First-principles data

When a Cu2GeTe3(010)/InTaO4(110) stack is calculated with r2SCAN+rVV10 with HSE06 band edges (remark: this method failed a lab check: a barrier's change between two metals on one substrate), the electron barrier height is 2.03 eV and the hole barrier height is 3.33 eV. When amorphous Si0.9Hf0.1O2 on GaN is calculated with r2SCAN with hybrid band edges (remark: a learned potential made the glass; this method failed a lab check: barrier for electrons), the conduction band discontinuity ΔEc (positive if higher in the insulator) is 3.75 eV. We ran r2SCAN+rVV10 with HSE06 band edges on a Ta(110)/La2O2S(0001) stack, coincidence cell 2 (remark: this method failed a lab check: a barrier's change between two metals on one substrate) and found that its electron barrier height is 0.685 eV and its hole barrier height is 3.40 eV. We ran r2SCAN+rVV10 with HSE06 band edges on an Ag(100)/OsP2(101) stack (remark: this method failed a lab check: a barrier's change between two metals on one substrate) and found that its electron barrier height is 0.896 eV and its hole barrier height is 0.481 eV. When a CoAl(110)/Ca3SiO(100) stack is calculated with r2SCAN+rVV10 with HSE06 band edges (remark: this method failed a lab check: a barrier's change between two metals on one substrate), the electron barrier height is 0.922 eV and the hole barrier height is -0.368 eV. When a-Y0.6La0.4O1.5 in contact with GaN is calculated with r2SCAN with hybrid band edges (remark: a learned potential made the glass; this method failed a lab check: barrier for electrons), the conduction band discontinuity ΔEc (positive if higher in the insulator) is 1.55 eV. When monolayer SnS on Pd(110) is calculated with r2SCAN+rVV10 with HSE06 band edges (remark: the sheet didn't stay whole; this method failed a lab check: a barrier's change between two contacts, against spectra), the electron barrier height is 0.909 eV and the hole barrier height is 1.23 eV. When an Ag(110)/Ag3AsS3(11-20) stack is calculated with r2SCAN+rVV10 with HSE06 band edges (remark: this method failed a lab check: a barrier's change between two metals on one substrate), the electron barrier height is 1.26 eV and the hole barrier height is 0.515 eV. We ran r2SCAN+rVV10 with HSE06 band edges on a Ca(100)/IrP3(100) stack (remark: this method failed a lab check: a barrier's change between two metals on one substrate) and found that its electron barrier height is 1.06 eV and its hole barrier height is -0.364 eV. When a hexagonal C(0001)/GeF2(011) stack is calculated with r2SCAN+rVV10 with HSE06 band edges (remark: this method failed a lab check: a barrier's change between two metals on one substrate), the electron barrier height is 2.26 eV and the hole barrier height is 2.88 eV. When monolayer MoSSe (S side down) on Cu(111) is calculated with r2SCAN+rVV10 with HSE06 band edges (remark: this method failed a lab check: a barrier's change between two contacts, against spectra), the electron barrier height is 0.358 eV and the hole barrier height is 1.59 eV. When amorphous Hf0.8Ho0.2O1.63N0.18 on GaN is calculated with r2SCAN with hybrid band edges (remark: a learned potential made the glass; this method failed a lab check: barrier for electrons; 4f levels left out), the conduction band discontinuity ΔEc (positive if higher in the insulator) is 1.69 eV. We ran r2SCAN+rVV10 with HSE06 band edges on a HoHg(111)/CaGa4O7(20-1) stack (remark: this method failed a lab check: a barrier's change between two metals on one substrate; 4f levels left out) and found that its electron barrier height is 0.288 eV and its hole barrier height is 4.20 eV. When a Ti3Se4(10-10)/As2Te3(001) stack is calculated with r2SCAN+rVV10 with HSE06 band edges (remark: this method failed a lab check: a barrier's change between two metals on one substrate), the electron barrier height is 0.231 eV and the hole barrier height is 0.434 eV. We ran r2SCAN+rVV10 with HSE06 band edges on a MnAl(201)/InSb(110) stack (remark: this method failed a lab check: a barrier's change between two metals on one substrate) and found that its electron barrier height is -0.272 eV and its hole barrier height is 0.360 eV. We ran r2SCAN+rVV10 with HSE06 band edges on a NdPt2(111)/trigonal GeO2(10-10) stack (remark: this method failed a lab check: a barrier's change between two metals on one substrate; 4f levels left out) and found that its electron barrier height is 0.320 eV and its hole barrier height is 5.11 eV.